DFT results

* ordered Ba₀.₂₅Sr₀.₇₅S in P4/mmm: r2SCAN+rVV10 band gap pressure coefficient -40.0 meV/GPa, calculated dE_g/d ln V 2.07 eV, calculated derivative of the smallest direct gap with respect to ln V 2.07 eV, bulk modulus (K) 51.8 GPa
* FeN₃NaU in P2₁/m: r2SCAN meta-GGA E_above_hull 110 meV/atom, cohesive energy 5.05 eV atom⁻¹, density 5.97 g/cm³, DFT+SOC formation energy -0.812 eV atom⁻¹
* HfRh₂ in Cmmm: r2SCAN meta-GGA N(E_F) with SOC 0.58 per eV per atom, cohesive energy with SOC 6.40 eV atom⁻¹
* GdIPo in Pmmn: r2SCAN+rVV10 number of electrons in occupied 5d states per Gd atom 1.8, number of electrons in occupied 4f states per Gd atom 7.1, centroid of the occupied Gd 4f PDOS (E_VBM = 0) -5.42 eV, number of electrons in occupied 6p states per Po atom 4.5, centroid of the occupied Po 6p PDOS (E_VBM = 0) -1.68 eV, number of electrons in occupied 5p states per I atom 5.3
* Ag₂NaTe₂Tl in P-3m1: r2SCAN+rVV10 formation energy from the elements -0.41 eV atom⁻¹
* AsAuK₂S₄ in P2₁/m: r2SCAN+rVV10 avg. Bader vol. (K) 21.3 Å³, avg. Bader vol. (Au) 28.9 Å³, avg. Bader vol. (As) 14.1 Å³, avg. Bader vol. (S) 30.9 Å³
* AgCuSc in P4/nmm: r2SCAN meta-GGA imaginary part of the dielectric constant due to interband transitions at 0.5 eV 44, imaginary part of the dielectric constant due to interband transitions at 0.75 eV 17, imaginary part of the dielectric constant due to interband transitions at 1 eV 12, imaginary part of the dielectric constant due to interband transitions at 1.25 eV 19, imaginary part of the dielectric constant due to interband transitions at 1.5 eV 17, imaginary part of the dielectric constant due to interband transitions at 2 eV 18
* IrNi₃Te₈ in C2/m: r2SCAN+rVV10 cell volume per atom 23.2 Å³/atom